crystal, case, method, remark, kB T² d ln k_des/dT for molecular desorption at 250 °C [eV], "lg(k_des/s⁻¹), molecular desorption, T = 150 °C", "lg(k_des/s⁻¹), molecular desorption, T = 250 °C", "lg(k_des/s⁻¹), molecular desorption, T = 350 °C"
pristine Cu(111), "RuO4 adsorbed on a full inhibitor layer of butanoic acid (bound by nPrCOOH → C4H7O2* + ½ H2; 6.1 per nm²), A = 1.48 nm² per cell", transition-state theory on optB88-vdW//r2SCAN+rVV10, "not checked against measurements; it binds more strongly between the inhibitors; the adsorbed precursor is ionized, so this holds only at about one per cell; with estimated vibrations", 0.59, 8.3, 9.7, 10.6